[LAK on r²SCAN geometries] amorphous InGaZnO4, O atom (bonded to 1 In, 1 Ga and 1 Zn; 3.05 Å from the defect) at interstitial H (charge -1; as H on metal; nearest metals Zn at 1.6 Å, Zn at 1.7 Å, Ga at 2.5 Å, Ga at 2.8 Å and In at 3.5 Å) (remark: such values missed their lab check; a learned potential made the glass; usually not the lowest form at this charge; includes a lasting rearrangement of the glass): nuclear quadrupole coupling constant C_Q of ¹⁷O = 3.54 MHz